DFT results

Q: What does r2SCAN give for Ta2W3C2N3 in Amm2 (under biaxial strain of -4.5% in the (010) plane) (remark: doubtful: the k-mesh, or the interpolation on it, may be too coarse)?
A: The density of states within about 0.2 eV of the Fermi level is 0.173 states/eV per atom.

Q: What does HSE06 give for Cs8SeSTe2 in P2/m?
A: The density is 3.676 g/cm³, the mean distance to the nearest neighbour is 3.642 Å, the lattice constant a is 10.59 Å, the lattice constant b is 6.111 Å, the lattice constant c is 10.59 Å and the β of the conventional cell is 109.5 °.

Q: What does MACE-MPA-0 (machine-learned potential) give for Mn2CrTe6 in C2/m (remark: doubtful: it includes the strain energy of another functional's geometry)?
A: The formation energy is -0.25 eV/atom.

Task: estimate the PBEsol result for Al3Te2Se2 in C2/m (remark: without LO-TO splitting).
Answer: highest zone-center phonon 331 cm-1

Task: estimate the PBEsol result for MgZrZn in P4/nmm (on the lattice of MgZrAg).
Answer: calculated band gap 0.00 eV

Task: estimate the PET-OMAD-S (machine-learned potential) result for Sn4Si3Ge in P3m1 (-1.5% biaxial strain in the (0001) plane).
Answer: energy relative to the unstrained cell 4.659 meV/atom and mean in-plane stress, positive in tension -1.869 GPa

Task: estimate the PET-OMat-S+D3(BJ) (machine-learned potential) result for BiScCl6 in R-3.
Answer: bulk modulus 27 GPa

Task: estimate the PBEsol result for NiPd5In4 in C2/m (on the lattice of NiAu5In4) (remark: doubtful).
Answer: density of states within about 0.2 eV of the Fermi level 0.455 states/eV per atom

Task: estimate the r2SCAN result for Ni6PtGe4 in P3m1.
Answer: density of states within about 0.4 eV of the Fermi level 0.559 states/eV per atom

Q: What does PET-OMat-S (machine-learned potential) give for Al3In2N2Sb3 in Cm?
A: The lowest optical phonon at the zone centre (negative if imaginary) is 56.61 cm⁻¹.

Task: estimate the r2SCAN result for CrPt6Pb in P4/mmm.
Answer: magnetic moment 0.41 μB/atom

Task: estimate the PET-OMat-S (machine-learned potential) result for Cs2Li2RhO4 in Immm.
Answer: volume 16.7 Å³/atom